DFT results

formula & symmetry & case & method & result & measured \\
\hline
TaNSe & P2$_1$3 & - & DFT-r2SCAN & electronic permittivity by r2SCAN 12.90 & - \\
TiGe$_2$O$_6$ & C2 & - & DFT-PBE & volume 16.1 Å³ per atom & - \\
Tl4(OCN)Cl3 & R3m & - & DFT-HSE06 & computed band gap 3.24 eV & - \\
YCuMgS3 & Cmcm & - & r²SCAN+rVV10 & net magnetic moment 0.00 μB per atom & - \\
K2P4O11 & P1 & - & DFT-r2SCAN & density 2.29 g/cm³; cohesive energy 5.03 eV/atom & - \\
EuY$_3$S$_4$ & Pmmm & - & DFT-r2SCAN & largest atomic moment 6.71 μB; magnetisation 0.00 T; size of the spin polarisation at Fermi level 0.0 %; lead of parallel spins over the best other order -6 meV per magnetic atom & - \\
TiOI & Pmmn & double counting: following, kelvin: 600 & PBEsol+DMFT at 600 K & magnetic ions' share of the states at the poorer edge of the gap by DMFT, taken as 0 if there is no gap or a wide band sets it 89 % & - \\
Lu$_3$TaO$_4$N$_2$ & P1 & - & DFT-HSE06 & volume 13.6 Å³ per atom & - \\
trifluorochlorosilane & P2$_1$/c & - & r²SCAN+rVV10 & density 2.27 g/cm³; cohesive energy 4.67 eV/atom & - \\
Ba2CuAuO2 & R-3m & - & DFT-r2SCAN & net magnetic moment 0.00 μB per atom & - \\
Li$_{10}$Ti$_3$Si$_2$O$_{15}$ & Cmc2$_1$ & - & DFT-r2SCAN & computed least direct gap 4.35 eV & - \\
iron(III) oxide & Cmc2$_1$ & - & DFT-HSE06 & largest atomic moment 3.66 μB; magnetisation 0.00 T; lead of parallel spins over the best other order -332 meV per magnetic atom & Fe2O3 (α, corundum, R-3c): ordered moment = 5 μB (for Fe); Fe2O3 (γ): saturation magnetisation = 0.524 T (298 K) \\